DFT results

crystal & symmetry & method & result \\
\hline
MnPu2Se6Tl3 & C2/m, No. 12 & hybrid DFT (HSE06) & calculated energy gap 0.0 eV \\
Ca3Ga4 & Immm, No. 71 & DFT (r2SCAN) & R(450 nm) 43 %; R(550 nm) 54 %; R(633 nm) 53 %; R(650 nm) 52 % \\
Na3Li3CoBr8 & R-3m & r2SCAN+U+rVV10 & density of states effective mass for electrons 18 m₀; effective density of states in the conduction band at room temperature 1.9e+21 per cm³; separation between the lowest conduction band and the next one of the same spin 0.40 eV; effective hole mass 2.2 m₀; mh* (DOS) 3.1 m₀; NV (300 K) 1.4e+20 per cm³ \\
Sb2Sr3 & Pnma, No. 62 & r2SCAN+rVV10 & ⟨V_Bader⟩(Sr) 22.8 Å3; ⟨V_Bader⟩(Sb) 59.3 Å3 \\
VRu2Zn & Cmcm & DFT (r2SCAN) & V 3d PDOS at EF (states/eV/V atom) 0.45; Ru 4d PDOS at EF (states/eV/Ru atom) 0.90; Zn 3d PDOS at EF (states/eV/Zn atom) 0.045 \\
CaCl6Li2Mg & R3, No. 146 & DFT (r2SCAN) & volume 22 A^3/atom \\
CaIrP & I41md & DFT (r2SCAN) & ⟨V_Bader⟩(Ca) 12.7 Å3; ⟨V_Bader⟩(Ir) 24.9 Å3; ⟨V_Bader⟩(P) 19.8 Å3 \\
Ca2IrO6Pt & C2/m, No. 12 & DFT (r2SCAN) & number of electrons in occupied 5d states per Pt atom 7.7; normalized first moment of the occupied Pt 5d projected density of states about the VBM -4.66 eV; number of electrons in occupied 5d states per Ir atom 6.7; normalized first moment of the occupied Ir 5d projected density of states about the VBM -3.74 eV; number of electrons in occupied 2p states per O atom 5.0; normalized first moment of the occupied O 2p projected density of states about the VBM -4.40 eV \\
Al2CaH16N8 & Pc, No. 7 & r2SCAN+rVV10 & volume 9 A^3/atom \\
PrRuSn & Pnma & DFT (r2SCAN) & G-modulus 40.0 GPa; Young's modulus 106 GPa; ν 0.32; volumetric mass density 8.71 g/cm³; bulk modulus (K) 100 GPa; Ranganathan–Ostoja-Starzewski anisotropy index 0.37 \\
La5AgTi2O7S5 & Pnma & DFT (r2SCAN) & E_above_hull 0.0 meV/atom; E_coh 6.31 eV/atom; volumetric mass density 5.42 g/cm³ \\
Ba4Nb14O23 & Cmmm & DFT (r2SCAN) & intraband plasma frequency 1.96 eV; root-mean-square Fermi velocity 2.73 ×10⁵ m/s; interconnect figure of merit ρλ 41.8 ×10⁻¹⁶ Ω m²; minimum plasma frequency 1.05 eV; maximum plasma energy ħω_p 2.94 eV; ρλ along the most favorable axis 19.9 ×10⁻¹⁶ Ω m² \\